{"compound": "Cs2CaZn2Se3S", "space_group": "Cm", "method": "r2SCAN", "electron effective mass [m_e]": 0.29}
{"compound": "Na2CaMgBr6", "space_group": "R3", "method": "r2SCAN", "electron effective mass [m_e]": 0.33}
{"compound": "Y3Sc3In2N8", "space_group": "P2/m", "method": "PBEsol", "electron effective mass [m_e]": 0.27}
{"compound": "HfGe6C7", "space_group": "Imm2", "method": "r2SCAN", "electron effective mass [m_e]": 0.38}